Computed values

Crystal, Symmetry, Case, Method, Remark, Result, lab value
orthorhombic LiMnO2, -, -, r²SCAN+U, -, net spin moment 0.00 μB per atom, -
Ba3Zn3Bi4, "C2/c, No. 15", -, r²SCAN, without spin-orbit coupling, calculated band-gap energy 0.21 eV, -
Fe2AlGe, I4/mmm, (112) surface, r²SCAN, -, surface energy per unit area 0.98 J/m^2, -
NaBaAlWO6, P63mc, (10-10) surface, r²SCAN, -, surface energy per unit area 0.73 J/m^2, -
Cr2RuS5, "P-1, No. 2", -, r²SCAN+rVV10, -, calculated direct band gap 0.42 eV, -
CuMgCrTe3, "P-31m, No. 162", -, r²SCAN+rVV10, -, calculated band-gap energy 0.44 eV, -
Re3Fe2B, "P6_3/mmc, No. 194", -, r²SCAN, -, ρ 14.98 g/cm3; E_coh per atom 6.25 eV/atom; total DOS at the Fermi energy 0.594 per eV per atom, -
gray As, -, -, r²SCAN+rVV10, -, bulk modulus 43 GPa, bulk modulus 59 GPa
Cu2(BO3)(NO3), "C2, No. 5", -, r²SCAN+U, not an altermagnet, maximum spin polarization of the current over all directions 0.00 %; maximum altermagnetic spin splitting 0.00 eV; average AM spin splitting 0.000 eV, -
ZnZrN2, "I4_1/amd, No. 141", -, r²SCAN, -, net spin moment 0.00 μB per atom, -
Ta3Sb4, "I4/mmm, No. 139", -, r²SCAN+rVV10, -, formation energy 0.01 eV/atom, -
BiVSiO6, "P2_1/c, No. 14", -, r²SCAN+rVV10, -, ρ 5.03 g/cm3; energy relative to competing phases 119 meV atom⁻¹; E_coh per atom 5.61 eV/atom, -